First-principles data

When IrCdF6 (space group R-3, no. 148) is calculated with HSE06, the ΔH_f is -1.90 eV/atom.

We ran r2SCAN on zinc-blende MgTe ([110] axis strained uniaxially by -1.2%) and found that its strain energy is 0.602 meV atom⁻¹ and its tension-positive uniaxial stress is -0.477 GPa.

We ran r2SCAN on Ga3PAsSb (space group Cm, no. 8) and found that its average distance from the Ga site to its 4 nearest neighbors is 2.495 Å.

When Lu2AsTe (space group R3m, no. 160) is calculated with r2SCAN, the DOS near E_F (about ±0.2 eV) is 0.440 states/eV per atom, the Fermi velocity averaged over the Fermi surface is 4.394 10⁵ m/s, the isotropically averaged Drude plasma energy is 3.156 eV, the unscreened plasma energy in the basal plane is 3.714 eV, the ħω_p,c is 1.516 eV and the direction-averaged ρλ is 23.42 10⁻¹⁶ Ω m².

We ran r2SCAN on Ag2Ba (space group P6/mmm, no. 191) and found that its lowest Γ-point phonon frequency excluding acoustic modes (imaginary reported as negative) is 67.51 1/cm.

We ran r2SCAN on PtNb3Ta (space group Cm, no. 8) and found that its atomic volume is 17.4 Å^3/atom.

When ZnMg4S5 (space group R3m, no. 160) is calculated with vdW-DF2, the hole effective mass (harmonic mean over directions) is 0.632 m_0.

We ran PBEsol on MgKSbCl6 (space group P312, no. 149) and found that its ΔH_f is -1.52 eV/atom.

We ran r2SCAN+D3(BJ)-ATM on TiKF5 (space group Immm, no. 71) (remark: doubtful) and found that its CBM effective mass is 4.07 m_0.

We ran PBEsol on ZnNiGe (space group P4/nmm, no. 129) and found that its C33 is 242.3 GPa, its C44 is 33.37 GPa, its isotropically averaged Drude plasma energy is 6.090 eV, its unscreened plasma energy in the basal plane is 6.054 eV, its ħω_p,c is 6.162 eV and its direction-averaged ρλ is 8.634 10⁻¹⁶ Ω m².

When Cu2LuLaO2Se2 (space group P4mm, no. 99) ([100] axis strained uniaxially by -0.8%) is calculated with r2SCAN+D4 (remark: without LO-TO splitting), the highest optical phonon frequency at Γ is 504 1/cm.

We ran HSE06 on ScTiFe2Re2 (space group Imm2) (remark: doubtful) and found that its DOS near E_F (about ±0.4 eV) is 0.376 states/eV per atom, its spin polarisation near the Fermi level is 15.68 % and its maximum atom-resolved spin moment is 3.050 Bohr magnetons.